DFT results

RPBE on rescaled r²SCAN geometries predicts that oxygen at an interstitial site in hexagonal tantalum nitride (P$\bar{6}$2m) (at 1 bar O$_2$, assuming no compound formation) (remark: not checked against measurements; beyond the dilute limit, so only a formal value) has a log10 of the solubility in O atoms per host atom (100 °C) of 16.3, a log10 of the solubility in O atoms per host atom (400 °C) of 6.6 and a log10 of the solubility in O atoms per host atom (800 °C) of 2.2.
harmonic transition-state theory on optB88-vdW//rev-vdW-DF2 gives the decomposition of the BN adsorbate to B and N adatoms on molybdenum (321) (remark: the same calculation in rev-vdW-DF2 missed its lab check on barriers) a log10 of the forward rate constant in s⁻¹ (200 °C) of -3.1, a log10 of the forward rate constant in s⁻¹ (300 °C) of -0.3, a log10 of the forward rate constant in s⁻¹ (400 °C) of 1.7 and a log10 of the backward rate constant in s⁻¹ (300 °C, per site at unit coverages) of 5.2.
RPBE//rev-vdW-DF2 predicts that adsorbed CH$_2$CHC on Al-terminated Al$_3$Ti(110) (remark: the same calculation in rev-vdW-DF2 missed its lab check) has a formation energy (against CH4(g) and H2(g)) of 4.29 eV.
HSE06 gives interstitial sulfur diffusion in beta-gallium oxide (path: the lowest for long-range travel along one line, charge 0) (remark: a rival form or path lies close; not checked against measurements) a migration volume (positive if pressure raises the barrier) of -3.3 Å³, a slope of the migration barrier with tensile biaxial strain in the (001) plane of 111 meV/% and a slope of the migration barrier with tensile strain under uniaxial stress along [100] of 9 meV/%.
rev-vdW-DF2 predicts that Mo_3/SiO$_2$(101) (α-cristobalite, 4.9 NH$_2$ nm⁻²) (most stable configuration found, no reaction with the surface) (remark: the same calculation in r2SCAN+rVV10 missed its lab check; may include a change of the surface itself; rests on an intact structure that is metastable against reacting with the surface; the surface is metastable, as it has a lower form) has a binding energy per atom against isolated adatoms (positive if bound) of 2.52 eV, an energy to detach one atom as an isolated adatom of 2.88 eV, an energy per atom relative to the bulk metal of 3.73 eV and a binding energy per atom against free atoms (positive if bound) of 3.02 eV.
HSE06 predicts that V_O with added N near the a-Al$_2$O$_3$/a-InGaZnO$_4$ interface (d$_{int}$ = 0.7 Å (in a-InGaZnO$_4$, from interface #2)) (remark: one site in one model; this method missed its lab check) has an isotropic N-14 hyperfine coupling of the atom with the most spin (charge state +2) of 42.6 MHz.
CCSD(T)//ωB97X-D3(BJ) predicts that gas-phase dissociative attachment (e + NbO(OH)$_2$ → OH⁻ + NbO(OH)) (remark: not checked against measurements; some of this molecule's thresholds have a large triples correction) has a thermochemical threshold energy at 0 K of 3.65 eV.
PBE0-D3(BJ)//ωB97X-D3(BJ) predicts that the gas-phase oxidative addition Mo(CH2CHCH2)Cp(CO) + HI → MoH(CH2CHCH2)CpI(CO) (remark: the same calculation in ωB97M-V missed its lab check on transition metals' reaction enthalpies) has a reaction enthalpy at 298 K of -137.3 kJ/mol.
HSE06 on r²SCAN geometries predicts that an O atom (bonded to 4 Zn; 3.34 Å from the defect) (the higher in coupling of 2 such) at an O vacancy (charge 0; the missing O was bonded to 1 In and 3 Zn; nearest metals Zn at 1.7 Å, Zn at 1.8 Å, In at 2.0 Å, Zn at 2.4 Å and In at 3.3 Å) in amorphous oxide of In and Zn in the atomic ratio 1:3 (remark: such values missed their lab check; a learned potential made the glass) has a quadrupole coupling C_Q of ¹⁷O of 2.27 MHz.
DD-RSH-CAM predicts that aluminum at an interstitial site in rutile titanium dioxide (remark: this charge state isn't settled) has a distance from the Al atom to its nearest neighbour, O (charge +3) of 1.76 Å and a distance from the Al atom to its nearest neighbour, O (charge +2) of 1.76 Å.
HISS gives a substitutional mercury impurity at the silicon site in zincblende SiGe (alloy with ordered site occupancy, spin-only moment 2 μ_B at charge state 0, 1 μ_B at charge state -1) (remark: the spin is unsure; such values missed their lab check) an emission width at 0 K (hole capture at charge -1) of 0.09 eV.
LDA on r²SCAN+rVV10 geometries predicts that the 6-cation-layer rutile (P42/mnm) SnO$_2$(100) slab in vacuum ((2×1) cell, 2 NH$_3$(ads)/30 Å² on each side) (remark: not checked against measurements) has a surface energy (mean of both faces, relative to the crystal and free NH3 at 0 K) of -0.3 J/m², an energy relative to the bulk rutile (P42/mnm) phase and free NH3 at 0 K of -108.4 meV per cation and an energy change from the bare film (per NH3 taken up, negative if favorable) of -1.783 eV.
ωB97M-V//ωB97X-D3(BJ) gives the reactant complex of the gas-phase ligand exchange Pt(MeCp)(CH3)3 + Al(CH3)3 → Pt(CH3)4 + Al(MeCp)(CH3)2 (singlet) (remark: not checked against measurements) an enthalpy at 298 K relative to the separated reactants of -18.6 kJ/mol.
scalar-relativistic r²SCAN predicts that an isolated system of two neutral vanadium atoms (lowest-energy spin-unrestricted solution found) has a net number of unpaired spins (0.6 Å apart) of 0.00, a net number of unpaired spins (0.7 Å apart) of 2, a net number of unpaired spins (0.8 Å apart) of 0.00, a net number of unpaired spins (0.9 Å apart) of 0.00, a net number of unpaired spins (1 Å apart) of 0.00 and a net number of unpaired spins (1.1 Å apart) of 0.00.
HSE06-D3(BJ)//r²SCAN+rVV10 gives the reaction SiMe(NMe2)3 → SiMe(NMe2)2* + NMe2* (SiMe(NMe2)3 = tris(dimethylamino)(methyl)silane) on amorphous HfO$_2$ with 6.7 OH/nm² (1.19 nm² supercell) (remark: not checked against measurements; one patch of a glass that a learned potential made; other bonds change too) a reaction energy (from the separated reactants to the adsorbed products) of -1.11 eV.
r²SCAN predicts that a Zn atom (neighbours O at 1.89, 1.92, 1.99 and 2.14 Å; nearest metal Zn at 2.73 Å; 2.5 Å from the defect) at an O vacancy holding two H (charge +1; as two H on metals; the missing O was bonded to 1 In and 3 Zn; nearest metals Zn at 1.8 Å, In at 2.0 Å, Zn at 2.1 Å, Zn at 3.0 Å and Zn at 3.1 Å) in a-InGaZnO$_4$ at a low density of 4.75 g/cm³ (remark: a learned potential made the glass; the structure isn't a minimum in HSE06; this form is never the stable one in HSE06) has a net s spin on the atom (in its PAW sphere) of -0.002 electrons, a net p spin on the atom (in its PAW sphere) of -0.003 electrons and a net d spin on the atom (in its PAW sphere) of 0.005 electrons.
rev-vdW-DF2 gives the reaction CHCHCCH* → CHCHC* + CH* on Al-terminated θ-CuAl2(001) (remark: not checked against measurements) a reaction energy (each species adsorbed separately) of -0.38 eV.
HSE06 on r²SCAN geometries predicts that an In atom (neighbours O at 2.04, 2.08, 2.19, 2.21 and 2.23 Å; nearest metal Ga at 3.11 Å; 4.12 Å from the defect) at interstitial H (charge 0; as H on metal; nearest metals Zn at 1.7 Å, In at 2.2 Å, In at 2.8 Å, In at 3.0 Å and Ga at 3.2 Å) in amorphous In-Ga-Zn oxide (In:Ga:Zn = 10:1:1) (remark: a learned potential made the glass; the structure isn't a minimum in HSE06; this form is never the stable one in HSE06) has a net s spin on the atom (in its PAW sphere) of -0.003 electrons, a net p spin on the atom (in its PAW sphere) of 0.000 electrons and a net d spin on the atom (in its PAW sphere) of 0.003 electrons.
optB88-vdW//r²SCAN+rVV10 predicts that the reaction [C4H9S]* + HfCl4 → Cl* + [C4H9S]HfCl3 at a full inhibitor layer of butanethiol (bound by BuSH + OH* → C4H9S* + H2O; 5.6 per nm²), less one molecule per cell, on Cu2O(100) with 5.6 bridging OH per nm² (a model of copper's native oxide) (1.43 nm² cell) (remark: not checked against measurements; from a constrained structure, not a true saddle; the true top may be higher) has a transition-state energy (relative to the separated reactants) of 1.69 eV and an activation barrier (from the adsorbed state) of 2.25 eV.
r²SCAN predicts that a substitutional silver impurity at the gallium site in alpha-gallium nitride (M$_{tot}$ = 3 μ_B at q = +1, M$_{tot}$ = 2 μ_B at q = 0) (remark: such values missed their lab check) has a relaxation energy (charge +1, from the geometry of charge 0) of 0.31 eV, a Huang Rhys factor (charge +1, from the geometry of charge 0) of 7.9, an effective phonon energy (charge +1, along the +1/0 configuration coordinate) of 27 meV, a relaxation energy (charge 0, from the geometry of charge +1) of 0.33 eV, a Huang Rhys factor (charge 0, from the geometry of charge +1) of 8.0 and an effective phonon energy (charge 0, along the +1/0 configuration coordinate) of 29 meV.
r²SCAN gives the undissociated 60° dislocation in cubic gallium antimonide (F$\bar{4}$3m) (Burgers vector 1/2⟨110⟩, line along ⟨110⟩, glide plane (111), core structure: Ga core: glide set, with a 5/7 ring and a single period; Sb core: glide set, with a 5/7 ring and its core atoms paired along the line, dipole array with cores 21 Å apart) (remark: this method missed its lab check) a core energy above that of the lowest structure in r2SCAN (mean of the Ga and Sb cores) of 0.020 eV/Å.
GGA-PBEsol predicts that a vacant silicon site in C11b molybdenum disilicide (remark: not checked against measurements) has a lowest principal value of the elastic dipole (positive if it expands the crystal) of -10.7 eV, a middle principal value of the elastic dipole (positive if it expands the crystal) of -10.7 eV and a highest principal value of the elastic dipole (positive if it expands the crystal) of 10.8 eV.
PBE0-D3(BJ)//ωB97X-D3(BJ) predicts that the ligand-exchange pathway from IrF6 + AlCl3 to IrClF5 + AlCl2F in the gas phase (remark: not checked against measurements; strong spin-orbit coupling is left out) has a reaction enthalpy at 298 K of -58.1 kJ/mol.
a mean-field microkinetic model on optB88-vdW//rev-vdW-DF2 (worse than guessing on published processes) gives Rh-on-Rh(111) thermal ALD (Rh(hfac)(CO)2 → (CH3)2NNH2) (doses: 10 Pa for 2 s then 100 Pa for 10 s, with 5 s purges, hfac: hexafluoroacetylacetonate) (remark: this model missed its lab check; the model has no sink for the precursor's carbon, so any that stays limits growth; self-limited growth, with solid C favoured) a net Rh growth per cycle (400 °C) of 2.2 atoms/nm².
optB88-vdW//r²SCAN+rVV10 predicts that RuO4 adsorbed on a full inhibitor layer of aniline (bound by aniline → C6H6N* + ½ H2; 1.9 per nm²) on clean Ru(0001) surface (1.57 nm² supercell) (remark: not checked against measurements) has a molecular adsorption energy (negative if bound) of -4.22 eV.
PBE0-D3(BJ) on r²SCAN+rVV10 geometries gives the reaction Si-O + HCl → Si-Cl + H-O of one molecule with one Si-O bond in hydrogen-free silicon oxycarbide glass with 9 atomic percent carbon (simulated as Si$_{42}$C$_{10}$O$_{64}$) (one site picked for a low-lying TS, d(Si–O) = 1.7 Å, ∠Si–O–Si = 125°, attacked Si bound to 3 O + 1 C, leaving O to 2 Si) (remark: the glass is a bond-switching model) a computed gap of the cell at Γ (before the molecule comes) of 7.16 eV, a computed gap of the cell at Γ (with the molecule beside it, before it reacts) of 7.21 eV, a computed gap of the cell at Γ (at the transition state) of 6.59 eV and a computed gap of the cell at Γ (in the product) of 7.42 eV.
RPBE//rev-vdW-DF2 predicts that the CO/Ni(111) adsorption system (remark: the same calculation in rev-vdW-DF2 missed its lab check on binding energies) has a harmonic free energy of adsorption at 10 Pa (200 °C) of -0.30 eV, a harmonic free energy of adsorption at 10 Pa (300 °C) of -0.07 eV and a harmonic free energy of adsorption at 10 Pa (400 °C) of 0.17 eV.
optB88-vdW//rev-vdW-DF2 gives the loss of one Cl atom from adsorbed AlCl3I to the Al/Sc-terminated Al3Sc(111) surface, leaving AlCl2I* and Cl* (remark: the same calculation in rev-vdW-DF2 missed its lab check) an activation barrier from the adsorbed reactant of 0.23 eV.
optB88-vdW//rev-vdW-DF2 gives the reaction Ir(CH2CHCHCH2)(Cp)* + H* → Ir(CH2CHCHCH2)* + CpH* on Ir(111) (remark: the same calculation in rev-vdW-DF2 missed its lab check; the path may rise further; only an estimate, as no saddle converged) an activation barrier from the separately adsorbed reactants of 1.18 eV.
r²SCAN+SOC gives tetragonal RbAg$_5$Se$_3$ (P4/nbm) (relaxed using the r2SCAN functional) (remark: its Fermi surface is small, so slight doping could change this greatly) a mean Fermi velocity of 2.98 ×10⁵ m/s.
r²SCAN predicts that an In atom (neighbours O at 2.04, 2.06, 2.12 and 2.21 Å; H at 1.89 Å; nearest metal Zn at 3.01 Å; 1.89 Å from the defect) at interstitial H (charge 0; as H on metal; nearest metals Zn at 1.7 Å, In at 1.9 Å, In at 3.4 Å, In at 3.5 Å and Zn at 3.6 Å) in a-In–Ga–Zn–O with cation ratio In:Ga:Zn = 3:1:1 (remark: a learned potential made the glass; the structure isn't a minimum in HSE06; this method's Ga and In couplings were 30 to 70% too small in two measured radicals; the isotropic part lacks core polarization; this form is never the stable one in HSE06) has an isotropic ¹¹⁵In hyperfine coupling of -49.0 MHz, a principal ¹¹⁵In hyperfine value (smallest in size) of -10.0 MHz, a principal ¹¹⁵In hyperfine value (middle in size) of -63.0 MHz and a principal ¹¹⁵In hyperfine value (largest in size) of -73.0 MHz.
TASK predicts that hexagonal Au$_2$InGa$_2$ (P6$_3$/mmc) (remark: not checked against measurements) has a product ρλ of resistivity and mean free path (constant mean free path, along a) of 10.4 ×10⁻¹⁶ Ω m², a product ρλ of resistivity and mean free path (constant mean free path, along c) of 20.2 ×10⁻¹⁶ Ω m² and a product ρλ of resistivity and mean free path (constant mean free path, averaged over directions) of 12.4 ×10⁻¹⁶ Ω m².